Computed values

Crystal; Space group; System; Functional; Result
paramontroseite vanadium dioxide; -; +2% biaxial strain in the (001) plane; HISS; "maximum site-projected spin moment 0.883 μB; strain-induced change in total energy 8.551 meV per atom; half-trace of the in-plane stress tensor (compression negative) 6.783 GPa"
KNdSe2; R-3m, rhombohedral; -; GGA-PBEsol; maximum site-projected spin moment 3.071 μB